Simulation summary

stibnite antimony trisulfide (space group Pnma), two-dimensional (2D) nanosheet, 1 layer / r2SCAN+rVV10 (remark: doubtful: it includes the strain energy of another functional's geometry) / formation energy: -0.26 eV per atom
Ti6Ru7Al16 (space group Fm-3m), neutral Ru monovacancy (site 2 of 2), 29-atom cell / WC / density of states within about 0.4 eV of the Fermi level: 0.716 states/eV per atom
VNi2Ge (space group P2_1/m) / DFT (PBEsol) / lowest optical phonon at the zone centre (negative if imaginary): 67.26 cm⁻¹
CaMg2Zn9 (space group C2/m), neutral Mg vacancy, 36-atom cell / BEEF-vdW / density of states within about 0.4 eV of the Fermi level: 0.289 states/eV per atom
BaZnP2O7 (barium zinc pyrophosphate) (space group P-1), Rb replacing Ba, 1 in 4 / DFT (r2SCAN) / substitution energy: 5.74 eV
Hf3Ru2Ni (space group P4/mmm) / SevenNet-0 (machine-learned potential) / shear modulus (Hill average): 18.20 GPa / Young's modulus (Hill average): 52.75 GPa / elastic constant C11: 187.5 GPa / elastic constant C12: 158.3 GPa / elastic constant C13: 165.6 GPa / elastic constant C33: 190.3 GPa
Ta3Sn (space group Pm-3n), Ir replacing Sn, 1 in 8 / HISS / density of states within about 0.4 eV of the Fermi level: 0.678 states/eV per atom
CaMg2Cu4 (space group I4/mmm), (100) surface, 6.6 Å film / DFT (r2SCAN) (remark: doubtful) / density of states within about 0.2 eV of the Fermi level: 0.479 states/eV per atom
Na3BiO4 (space group P2/c), (010) surface, 13.4 Å film / DFT (LDA) / ionization potential: 5.06 eV
CaYPd4Al2 (space group P-6m2), (11-20) surface, 6.5 Å film / hybrid DFT (HSE06) / density of states within about 0.2 eV of the Fermi level: 0.424 states/eV per atom
Heusler HfNi2Al (space group Fm-3m), neutral antisite Al on the Ni sublattice, 32-atom cell / DFT (r2SCAN) / density of states within about 0.4 eV of the Fermi level: 0.606 states/eV per atom
CaBi (space group P6_3/mmc) / DFT (r2SCAN) / volume: 34.8 Å³ per atom
NbNi2Si2 (space group I4/mmm) / PET-OMat-S (machine-learned potential) / lowest optical phonon at the zone centre (negative if imaginary): 163.1 cm⁻¹
Nb2MoCo (space group P4/mmm), (110) surface, 4.5 Å film / DFT (PBEsol) / work function: 4.43 eV
Sr2Pd4AuGa3 (space group P-4m2), neutral Sr monovacancy, 30-atom cell, from the pure elements / r2SCAN+SOC (remark: doubtful: it includes the strain energy of another functional's geometry) / formation energy: 3.43 eV
Pt5S5Se3Te2 (space group P3m1) / DFT (LDA) / density of states within about 0.4 eV of the Fermi level: 0.284 states/eV per atom
4H(b)-tantalum diselenide, Fe replacing Ta (site 2 of 2), 1 in 12 / DFT (LDA) / density of states within about 0.4 eV of the Fermi level: 0.442 states/eV per atom
Cd6Hg12Zn3Te19I2 (space group P1), far pair / r2SCAN+D4 / calculated gap between filled and empty levels: 0.000 eV
Co5Pt4 (space group I4/mmm) / DFT (PBEsol) / lowest optical phonon at the zone centre (negative if imaginary): 91.23 cm⁻¹
BaMg2AgZn (space group I4mm), (100) surface, 4.6 Å film / DFT (r2SCAN) / work function: 2.76 eV
Cs3KSc4Te8 (space group Imm2) / PET-OMat-S (machine-learned potential) / formation energy: -1.24 eV per atom
TiTaSb (space group I4/mmm), neutral Ti monovacancy, 30-atom cell, from the pure elements / PET-MAD-S 1.6 (machine-learned potential) / formation energy: 0.89 eV
Y3Sb2S (space group P-3m1) / PET-OMat-S (machine-learned potential) / lowest optical phonon at the zone centre (negative if imaginary): 83.40 cm⁻¹
Ca2NH (calcium nitride hydride) (space group R-3m), neutral Ca monovacancy, 28-atom cell / DD-RSH-CAM (remark: doubtful) / calculated widest gap near the Fermi level: 1.697 eV